First-principles data

Ga DB (N_3 back-bonds) with added H, SiO2 on polar GaN, near-interface, 0.6 Å from the SiO2/Ga-face GaN(0001) interface (interface 1), on the GaN side | HSE06 (remark: one site in one model; a lower structure may be missing; a form with H as a separate proton is probably lower; not checked against measurements) | energy gain on capture of a free H atom (positive if bound) without change of the charge state 0 3.29 eV | binding energy relative to an isolated H atom (positive if bound) with the Fermi level at the valence band maximum of GaN 0.36 eV
vacancy on an O site with H incorporated, near the interface of Al2O3 on InAs(001) with In termination, 0.4 Å into the amorphous Al2O3 from interface 1, the upper cation-terminated (001) face of InAs against Al2O3 | HSE06 (remark: one site in one model; includes a wider rearrangement of the stack; a lower structure may be missing; not checked against measurements) | E_bind(H) (isolated-atom reference, exothermic positive, EF at midgap of InAs) 2.34 eV | H binding energy Eb (free-atom reference, positive if bound, EF at the InAs CBM) 2.46 eV
O vacancy with added H near the Al2O3/Al0.25Ga0.75N(0001) interface, amorphous Al2O3 on Al0.25Ga0.75N(0001) (Ga face), interface no. 1, 0.8 Å from the interface into the Al2O3 | HISS (remark: one site in one model; a nearby site is lower; a lower state of another sort isn't counted; a lower structure may be missing; not checked against measurements) | E_bind(H) (isolated-atom reference, exothermic positive, EF at midgap of Al0.25Ga0.75N) 2.98 eV
In replacing one Si atom near the interface of the HfO2/Si(001) stack after H addition, 3.0 Å inside the Si from interface 1, where its top (001) surface meets HfO2 | HISS (remark: one site in one model; its depth differs with its charge; not checked against measurements) | energy gain on capture of a free H atom (positive if bound) without change of the charge state +1 3.73 eV | energy required to remove H as a free atom with EF at the top of the Si valence band 3.73 eV | hydrogen binding energy referenced to the free atom for a Fermi level in the middle of the silicon band gap (positive when bound) 2.81 eV | H detachment energy to a free atom (electron chemical potential at the Si conduction band bottom, positive if bound) 1.40 eV
N vacancy with added H near the HfO2/GaN(0001) interface, 1.5 Å from the HfO2/Ga-face GaN(0001) interface (interface 1), on the GaN side | r2SCAN (remark: one site in one model; includes a wider rearrangement of the stack; its depth differs with its charge; not checked against measurements) | energy gain on capture of a free H atom (positive if bound) without change of the charge state 0 2.80 eV | energy gain on capture of a free H atom (positive if bound) without change of the charge state -1 2.08 eV | energy gain on capture of a free H atom (positive if bound) without change of the charge state -2 2.61 eV
Si vacancy with added H near the interface of nitrided SiO2 on 4H-SiC(11-20), interface 1, depth 2.2 Å on the 4H-SiC side | HISS (remark: one site in one model; the defect moves or rebonds away from this site; includes a wider rearrangement of the stack; a broken-symmetry spin state; not checked against measurements) | energy gain on capture of a free H atom (positive if bound) without change of the charge state 0 3.77 eV | binding energy relative to an isolated H atom with the Fermi level at midgap of 4H-SiC (positive = bound) 3.70 eV
hydrogen-decorated oxygen vacancy close to the a-Al2O3/bixbyite-In2O3(001) interface, at a depth of 5.2 Å in amorphous Al2O3 from interface 1 | HSE06 (remark: one site in one model; the defect moves or rebonds away from this site; a lower structure may be missing; the passivant doesn't stay bonded at the defect; includes a wider rearrangement of the stack; not checked against measurements) | binding energy EB of H (free-atom reference, εF = E_VBM of cubic bixbyite In2O3, positive for exothermic binding) 5.72 eV | BE w.r.t. free H atom (positive = bound, midgap EF in bixbyite In2O3) 4.41 eV | energy released on binding a free H atom with the Fermi level at the bottom of the conduction band of bixbyite In2O3 3.11 eV